Computed values

crystal, space group, functional, result
cadmium tin zinc oxide (CdSn2ZnO4), "Pm, No. 6", hybrid DFT (HSE06), average distance between Sn and its 3 nearest neighbours 2.103 Å
molybdenum tin lead oxide (Mo2SnPbO8), "P2_1, No. 4", hybrid DFT (HSE06), average distance between Sn and its 3 nearest neighbours 2.157 Å; average distance between Pb and its 3 nearest neighbours 2.336 Å